DFT results

At the DFT-PBE level, K2TaNbO6 (R3m) shows a mass density of 5.621 g cm⁻³, a mean distance to the closest neighbouring atom of 2.099 angstrom, an a of 5.715 angstrom, a c lattice constant of 14.04 angstrom, an average distance between Nb and its 3 nearest neighbours of 1.923 angstrom and an average distance between Ta and its 3 nearest neighbours of 1.929 angstrom.
At the DFT-PBEsol level, BAl3N4 (Pm) shows a mass density of 3.301 g cm⁻³, a mean distance to the closest neighbouring atom of 1.745 angstrom, an a of 5.204 angstrom, a lattice constant b of 2.987 angstrom, a c lattice constant of 9.563 angstrom and a lattice angle β of the conventional cell of 90.19 degrees.
At the DFT-PBEsol level, Au2BrCl (I41md) shows a mass density of 8.072 g cm⁻³, a mean distance to the closest neighbouring atom of 2.322 angstrom, an a of 6.944 angstrom, a c lattice constant of 8.692 angstrom, an average distance between Cl and its 2 nearest neighbours of 2.295 angstrom and an average distance between Br and its 2 nearest neighbours of 2.402 angstrom.
According to DFT-PBEsol, Zr2SnGeO8 (I-42m) has a mass density of 6.379 g cm⁻³, a mean distance to the closest neighbouring atom of 1.949 angstrom, an a of 5.003 angstrom, a c lattice constant of 10.44 angstrom, an average distance between Zr and its 4 nearest neighbours of 2.045 angstrom and an average distance between Sn and its 4 nearest neighbours of 2.158 angstrom.
According to DFT-PBEsol, lithium niobate-type zinc metagermanate has a mass density of 6.447 g cm⁻³, a mean distance to the closest neighbouring atom of 1.900 angstrom, an a of 5.035 angstrom, a c lattice constant of 13.09 angstrom and an average distance between Ge and its 6 nearest neighbours of 1.921 angstrom.
At the DFT-r2SCAN level, PbGe3 (Cmcm) shows a mass density of 6.499 g cm⁻³, a mean distance to the closest neighbouring atom of 2.519 angstrom, an a of 8.507 angstrom, a lattice constant b of 12.11 angstrom, a c lattice constant of 4.217 angstrom and an average distance between Pb and its 4 nearest neighbours of 2.720 angstrom.
At the DFT-PBEsol level, Mg2Sc2InGaC4 (I-42m) shows a mass density of 4.071 g cm⁻³, a mean distance to the closest neighbouring atom of 2.224 angstrom, an a of 5.400 angstrom, a c lattice constant of 10.38 angstrom, an average distance between In and its 6 nearest neighbours of 2.500 angstrom and an average distance between Ga and its 6 nearest neighbours of 2.408 angstrom.
According to DFT-r2SCAN, Sn2SiGe7C10 (C2) has a mass density of 5.923 g cm⁻³, a mean distance to the closest neighbouring atom of 1.983 angstrom, an a of 4.637 angstrom, a lattice constant b of 23.32 angstrom, a c lattice constant of 4.636 angstrom and a lattice angle β of the conventional cell of 90.00 degrees.
According to PBE+D3(BJ), In3Ga5Te2Se2S4 (P3m1) has a mass density of 4.952 g cm⁻³, a mean distance to the closest neighbouring atom of 2.528 angstrom, an a of 3.856 angstrom, a c lattice constant of 32.14 angstrom, an average distance between In and its 4 nearest neighbours of 2.637 angstrom and an average distance between Ga and its 4 nearest neighbours of 2.499 angstrom.
At the DFT-PBE level, Na3LiBr3Cl (R3m) shows a mass density of 2.288 g cm⁻³, a mean distance to the closest neighbouring atom of 2.600 angstrom, an a of 9.017 angstrom, a c lattice constant of 10.86 angstrom, an average distance between Br and its 4 nearest neighbours of 2.785 angstrom and an average distance between Cl and its 4 nearest neighbours of 2.650 angstrom.
At the DFT-PBEsol level, CuAu-ordered InGaP2 (P-4m2) shows a mass density of 4.522 g cm⁻³, a mean distance to the closest neighbouring atom of 2.417 angstrom, an average distance between In and its 4 nearest neighbours of 2.521 angstrom and an average distance between Ga and its 4 nearest neighbours of 2.381 angstrom.
At the DFT-PBEsol level, In2NbVO6 (R-3) shows a mass density of 6.737 g cm⁻³, a mean distance to the closest neighbouring atom of 2.043 angstrom, an a of 5.573 angstrom, a c lattice constant of 12.91 angstrom, an average distance between V and its 6 nearest neighbours of 1.974 angstrom and an average distance between Nb and its 6 nearest neighbours of 2.018 angstrom.